{"formula": "Zn(IO3)2·2H2O", "sg": "P-1", "xc": "r2SCAN+rVV10", "volume [Å³/atom]": 11}
{"formula": "Cd1 Mg2 O3", "sg": "P-3m1", "xc": "HSE06 with spin-orbit coupling where it matters, at 300 K", "density-of-states mass of the electrons in HSE06 [mₑ]": 0.33}
{"formula": "MgZnNiMnTi4O12", "sg": "P1", "xc": "r2SCAN+U", "shear modulus [GPa]": 80, "Young's modulus [GPa]": 209}
{"formula": "Cu2Al2Se3S", "sg": "C2", "case": "Cd on Al's site", "xc": "the study of a defect in DD-RSH-CAM (with r2SCAN's lattice and size correction)", "defect's acceptor level by DD-RSH-CAM, above the valence-band top [eV]": 1.05, "defect's deepest level by DD-RSH-CAM, from the nearer band edge [eV]": 1.05}
{"formula": "layered perovskite La2Ti2O7", "sg": "P21", "xc": "DFT-HSE06", "theoretical band gap [eV]": 4.5, "experiment": "band gap 3.8 eV (monoclinic perovskite)"}
{"formula": "B1 Ni5 Si1", "sg": "P4/nbm", "case": "(101) face, spin-unpolarized", "xc": "DFT-r2SCAN", "work function [eV]": 5.0}
{"formula": "Ag4 Cu3", "sg": "I4/mmm", "xc": "r2SCAN+rVV10", "energy of formation [eV/atom]": 0.1}
{"formula": "Hg1 Te4 Zn3", "sg": "Pmn21", "case": "gap: HSE06, wavelength: 589, thickness: 500", "xc": "r2SCAN with independent particles and HSE06's gap, where absorption reaches 1 per μm", "photon energy at which absorption reaches 1 per μm [eV]": 1.73}
{"formula": "PbTiS2", "sg": "R-3m", "case": "(01-12) surface", "xc": "DFT-r2SCAN", "surface energy [J/m2]": 0.4}
{"formula": "alpha-WB", "sg": "I41/amd", "case": "(100) face, slab: large", "xc": "RPBE", "adsorption energy of H by RPBE [eV]": -0.77, "adsorption energy of OH by RPBE [eV]": -1.356, "adsorption energy of H less that of OH by RPBE [eV]": 0.59}
{"formula": "B2 Ni5 O10 Zr1", "sg": "Pnma", "xc": "DFT-r2SCAN", "bulk modulus [GPa]": 181}
{"formula": "Bi1 Cl6 Tb1", "sg": "C2", "xc": "r2SCAN+rVV10", "shear modulus [GPa]": 6, "Young's modulus [GPa]": 15}
{"formula": "Ag1 Cu1 In2 S8 Sn2", "sg": "C2221", "case": "(111) face", "xc": "r2SCAN+rVV10", "remark": "may be polar", "surface energy [J/m2]": 0.7}
{"formula": "O5 Ti2 V1", "sg": "Cc", "case": "(010) face, on: cation", "xc": "r2SCAN+U", "remark": "with the H2O split", "adsorption energy of H2O on a metal or metalloid ion [eV]": -1.93, "adsorption energy of CO on a metal or metalloid ion less that of H2O [eV]": 0.79}
{"formula": "Ag2 Cu1 Sb1 Te4", "sg": "I-42m", "case": "interstitial Cl", "xc": "r2SCAN+rVV10", "volume that one added Cl atom takes up [Å³]": 16.7, "change of the cell's net moment with one Cl atom added [μB]": 0.00}
{"formula": "Ag1 Ca2 O6 Ta1", "sg": "P21/m", "case": "Ru-on-Ta substitution", "xc": "the study of a defect (r2SCAN, against HSE06's band edges)", "defect's formation energy in mid-gap, under the growth that favours it [eV]": -0.54}